{"formula": "alpha-tin monoxide", "case": "2D slab, 4L", "measured": "SnO (P4/nmm): electron affinity 3.8 eV (printed film about 4 nm thick, UPS)", "xc": "LDA", "electron affinity [eV]": 4.18}
{"formula": "SiO2", "sg": "P6322", "measured": "SiO2 (alpha, P3121): formation enthalpy -910.94 kJ/mol (298 K)", "xc": "r²SCAN", "formation energy [eV/atom]": -3.01}
{"formula": "TiSnS4", "sg": "C2/m", "xc": "PBE+D3(BJ)", "volume [Å³/atom]": 20.5}
{"formula": "platinum disulfide", "sg": "P-3m1", "case": "2D slab, number of layers: 1", "xc": "r²SCAN+rVV10", "electron affinity [eV]": 4.64}
{"formula": "ordered Mg0.5Zn0.5Se(10-10) surface", "sg": "P63mc", "case": "7.2 Å slab", "xc": "MACE-MPA-0 (machine-learned potential)", "surface energy [J/m2]": 0.38}
{"formula": "boron nitride", "sg": "P-6m2", "case": "2D slab, number of layers: 1", "xc": "LDA", "ionization potential [eV]": 6.12}
{"formula": "ordered Ga0.5Al0.5As", "sg": "P2/m", "case": "point defect V(Al)^{0}, 32-atom cell, chemical potentials of the pure elements", "xc": "SevenNet-0 (machine-learned potential)", "formation energy [eV]": 1.29}
{"formula": "Mg2CdHg2S2Te3(010) surface", "sg": "Cm", "case": "8.7 Å slab", "xc": "r²SCAN", "ionization potential [eV]": 5.84}
{"formula": "Cu3Al", "sg": "Pmmn", "xc": "LDA", "density of states within about 0.4 eV of the Fermi level [states/eV per atom]": 0.314}
{"formula": "zinc blende germanium carbide", "sg": "F-43m", "xc": "LDA", "bulk modulus [GPa]": 201}
{"formula": "inverse Heusler Mn2RuSi(110) surface", "case": "4.1 Å slab", "xc": "GGA-PBEsol", "magnetic moment [μB/atom]": 2.03}
{"formula": "Ti8Si7Ge", "sg": "C2/m", "case": "As substituting for Si (site 2 of 5), 1 in 14", "xc": "PET-OMAD-S (machine-learned potential)", "substitution energy [eV]": 0.13}